Simulation summary

- Cs2YPuS4 [P2/m]: r2SCAN+rVV10 electron occupation of the 3p subshell per sulfur atom 4.9, S 3p-band center vs. VBM (occupied states) -2.82 eV
- Sn2NpF8 [C2/m]: r2SCAN+rVV10 electron occupation of the 5p subshell per tin atom 0.7, Sn 5p-band center vs. VBM (occupied states) -4.69 eV, electron occupation of the 2p subshell per fluorine atom 5.5, F 2p-band center vs. VBM (occupied states) -4.46 eV
- MnTlF4 [C2/c]: r2SCAN+U electron occupation of the 2p subshell per fluorine atom 5.6, F 2p-band center vs. VBM (occupied states) -3.73 eV
- AlY6S4 [Cmcm]: r²SCAN electron occupation of the 4d subshell per yttrium atom 2.1, mean energy of the filled yttrium 4d states measured from the Fermi level -2.97 eV, electron occupation of the 3p subshell per aluminum atom 2.5, mean energy of the filled aluminum 3p states measured from the Fermi level -1.58 eV, electron occupation of the 3p subshell per sulfur atom 4.6, mean energy of the filled sulfur 3p states measured from the Fermi level -5.38 eV
- Mn3Sr4O10 [Cmce]: r2SCAN+U electron occupation of the 3d subshell per manganese atom 4.8, Mn 3d-band center vs. VBM (occupied states) -3.71 eV, electron occupation of the 2p subshell per oxygen atom 5.1, O 2p-band center vs. VBM (occupied states) -2.21 eV
- Cs2TeO2F4 [C2/m]: r²SCAN electron occupation of the 2p subshell per oxygen atom 5.0, O 2p-band center vs. VBM (occupied states) -0.95 eV, electron occupation of the 2p subshell per fluorine atom 5.6, F 2p-band center vs. VBM (occupied states) -3.62 eV
- CrO5P [P-1]: r2SCAN+U+rVV10 electron occupation of the 3d subshell per chromium atom 3.9, Cr 3d-band center vs. VBM (occupied states) -4.03 eV, electron occupation of the 3p subshell per phosphorus atom 1.0, P 3p-band center vs. VBM (occupied states) -5.75 eV, electron occupation of the 2p subshell per oxygen atom 4.8, O 2p-band center vs. VBM (occupied states) -3.41 eV
- Pd6Gd2Si [R-3m]: r²SCAN electron occupation of the 3p subshell per silicon atom 2.8, mean energy of the filled silicon 3p states measured from the Fermi level -4.27 eV
- Ga3RhTi [Pm-3m]: r²SCAN electron occupation of the 3d subshell per titanium atom 3.0, mean energy of the filled titanium 3d states measured from the Fermi level -2.01 eV, electron occupation of the 4d subshell per rhodium atom 8.4, mean energy of the filled rhodium 4d states measured from the Fermi level -3.26 eV, electron occupation of the 4s subshell per gallium atom 1.0, mean energy of the filled gallium 4s states measured from the Fermi level -7.42 eV
- Sn3SrCs4Se9 [R3]: r2SCAN+rVV10 electron occupation of the 5p subshell per cesium atom 6.0, Cs 5p-band center vs. VBM (occupied states) -7.84 eV, electron occupation of the 5s subshell per tin atom 1.2, Sn 5s-band center vs. VBM (occupied states) -7.54 eV, electron occupation of the 5p subshell per tin atom 2.1, electron occupation of the 4p subshell per selenium atom 4.8
- UCa2Li2S6 [C2/m]: r²SCAN electron occupation of the 6d subshell per uranium atom 3.0, electron occupation of the 5f subshell per uranium atom 2.8, U 5f-band center vs. VBM (occupied states) -0.99 eV, electron occupation of the 3p subshell per sulfur atom 4.8, S 3p-band center vs. VBM (occupied states) -1.49 eV
- RhFeKS3 [P21/m]: r²SCAN electron occupation of the 3p subshell per sulfur atom 4.7, S 3p-band center vs. VBM (occupied states) -3.96 eV
- HfZr5Al2 [Pbam]: r²SCAN electron occupation of the 5d subshell per hafnium atom 3.0, mean energy of the filled hafnium 5d states measured from the Fermi level -1.62 eV, electron occupation of the 4d subshell per zirconium atom 3.1, mean energy of the filled zirconium 4d states measured from the Fermi level -1.56 eV, electron occupation of the 3p subshell per aluminum atom 2.4, mean energy of the filled aluminum 3p states measured from the Fermi level -2.33 eV
- Hf2La3N6 [I4/mmm]: r²SCAN electron occupation of the 2p subshell per nitrogen atom 4.0, mean energy of the filled nitrogen 2p states measured from the Fermi level -1.98 eV
- GaMn4Ti5 [P4/mmm]: r²SCAN electron occupation of the 4p subshell per gallium atom 2.6, mean energy of the filled gallium 4p states measured from the Fermi level -2.97 eV
- In4Pd5Ba2 [Fmmm]: r²SCAN electron occupation of the 5p subshell per barium atom 5.9, mean energy of the filled barium 5p states measured from the Fermi level -13.93 eV, electron occupation of the 4d subshell per palladium atom 9.4, mean energy of the filled palladium 4d states measured from the Fermi level -2.94 eV, electron occupation of the 5s subshell per indium atom 1.3, mean energy of the filled indium 5s states measured from the Fermi level -5.77 eV
- Cu2TmGe2 [I4/mmm]: r²SCAN electron occupation of the 4p subshell per germanium atom 3.3, mean energy of the filled germanium 4p states measured from the Fermi level -3.79 eV
- TaKOBr4 [C2]: r2SCAN+rVV10 electron occupation of the 3p subshell per potassium atom 6.0, K 3p-band center vs. VBM (occupied states) -11.93 eV, electron occupation of the 5d subshell per tantalum atom 2.7, Ta 5d-band center vs. VBM (occupied states) -3.08 eV, electron occupation of the 2p subshell per oxygen atom 4.8, O 2p-band center vs. VBM (occupied states) -3.13 eV
- C9H6OS [Pc]: r2SCAN+rVV10 electron occupation of the 2p subshell per carbon atom 2.8, C 2p-band center vs. VBM (occupied states) -4.76 eV, electron occupation of the 1s subshell per hydrogen atom 0.7, H 1s-band center vs. VBM (occupied states) -5.61 eV, electron occupation of the 2p subshell per oxygen atom 4.6, O 2p-band center vs. VBM (occupied states) -3.19 eV
- Sr2YZrO6 [P21/c]: r²SCAN electron occupation of the 4d subshell per yttrium atom 1.2, mean energy of the filled yttrium 4d states measured from the Fermi level -1.98 eV, electron occupation of the 4d subshell per zirconium atom 1.8, mean energy of the filled zirconium 4d states measured from the Fermi level -2.41 eV, electron occupation of the 2p subshell per oxygen atom 5.0, mean energy of the filled oxygen 2p states measured from the Fermi level -1.35 eV
- Cs(UO2)2(C2O4)2(OH)·H2O [P21/m]: r2SCAN+U electron occupation of the 1s subshell per hydrogen atom 0.3, H 1s-band center vs. VBM (occupied states) -5.72 eV, electron occupation of the 2p subshell per carbon atom 1.8, C 2p-band center vs. VBM (occupied states) -6.25 eV, electron occupation of the 2p subshell per oxygen atom 4.6, O 2p-band center vs. VBM (occupied states) -2.84 eV
- GaNb5Ta2 [I4/mmm]: r²SCAN electron occupation of the 5d subshell per tantalum atom 3.9, mean energy of the filled tantalum 5d states measured from the Fermi level -1.82 eV, electron occupation of the 4d subshell per niobium atom 4.3, mean energy of the filled niobium 4d states measured from the Fermi level -1.81 eV, electron occupation of the 4s subshell per gallium atom 1.1, mean energy of the filled gallium 4s states measured from the Fermi level -7.03 eV
- SnTi4N2Se [P-6m2]: r²SCAN electron occupation of the 2p subshell per nitrogen atom 4.2, mean energy of the filled nitrogen 2p states measured from the Fermi level -5.59 eV, electron occupation of the 4p subshell per selenium atom 4.5, mean energy of the filled selenium 4p states measured from the Fermi level -4.98 eV
- Au2Pt2La5 [Cmce]: r²SCAN electron occupation of the 5d subshell per lanthanum atom 2.2, mean energy of the filled lanthanum 5d states measured from the Fermi level -2.20 eV, electron occupation of the 4f subshell per lanthanum atom 0.2, mean energy of the filled lanthanum 4f states measured from the Fermi level -2.17 eV, electron occupation of the 5d subshell per platinum atom 8.9, mean energy of the filled platinum 5d states measured from the Fermi level -3.56 eV